crystal	space group	functional	remark	lowest optical phonon at the zone centre (negative if imaginary) [cm⁻¹]
tetragonal Ga₅PtRh₄	P4/mmm	MACE-MPA-0 (machine-learned potential)	-	31.56
tetragonal Ta₃VW₂	P4/mmm	PET-OMat-S (machine-learned potential)	-	62.62
trigonal Cr₂SbTe₆	P3̄1m	PBEsol	not the ground state	47.93
hexagonal AsAu₂Ba₂Sn	P6̄m2	PBEsol	-	41.52
rhombohedral AsNTi₂	R3m	PBEsol	-	200.9
orthorhombic BaBi₂CaHg	Cmc2₁	PBEsol	-	30.46
trigonal ScSiTe₃	P3̄1m	rev-vdW-DF2	-	54.82
hexagonal HfN₄TiZr₂	P6̄m2	PBEsol	-	118.3
tetragonal MgNiP	P4/nmm	MACE-MPA-0 (machine-learned potential)	-	105.7
cubic IrTi₃	Fm3̄m	PET-OMAD-S (machine-learned potential)	-	168.0
tetragonal GeSc₂	P4/nmm	PBEsol	-	106.1
tetragonal CoPt	I4₁/amd	SevenNet-l3i5 (machine-learned potential)	-	107.9
rhombohedral Cu₄GaTe₅	R3m	PBEsol	-	23.09
orthorhombic Ge₃MoPt₂	Pmc2₁	PET-MAD-S 1.6 (machine-learned potential)	-	48.19
tetragonal NiRuSb₂Ti₂	I4̄2d	SevenNet-l3i5 (machine-learned potential)	-	82.56
orthorhombic Ga₂LaPdSi	Imm2	PET-MAD-S 1.6 (machine-learned potential)	-	13.44
CaMgGa2	Fm-3m	PET-OMAD-S (machine-learned potential)	-	99.91
Ta6RhPt5	Immm	PET-OMat-S (machine-learned potential)	-	87.54
In4AlP5	I-4m2	PBEsol	-	56.01
monoclinic AlAuS₂	P2/c	PBEsol	-	47.08
tetragonal AgAl₃Cu	I4mm	PBEsol	-	47.80
hexagonal Ag₃GeSi₂Y₃	P6̄2m	MACE-MPA-0 (machine-learned potential)	-	82.27
hexagonal Al₃Ga₂RuSc₃	P6̄2m	PBEsol	-	134.5
orthorhombic CuPSe	Pnma	MACE-MPA-0 (machine-learned potential)	-	34.77